| compound | symmetry | functional | volume [Å³/atom] |
|---|---|---|---|
| MnCr6Al5 | Cmmm, #65 | MACE-MPA-0 (machine-learned potential) | 13.8 |
| Rb4BeAsP | R3m, #160 | PBEsol | 36.1 |
| FeGaAl | I4mm | r²SCAN | 12.5 |
| NbW4Mo5 | P4/mmm, #123 | r²SCAN | 15.9 |